- amorphous phase of InGaZnO4 (270 K/ps quench), O atom (bonded to 2 In and 1 Zn; 3.87 Å from the defect) at an O vacancy (charge 0; the missing O was bonded to 1 In, 1 Ga and 2 Zn; nearest metals Ga at 1.7 Å, In at 1.8 Å, Zn at 2.5 Å, Zn at 2.6 Å and Ga at 3.4 Å): LAK on r2SCAN geometries (remark: such values missed their lab check; a learned potential made the glass) quadrupole coupling C_Q of ¹⁷O 5.32 MHz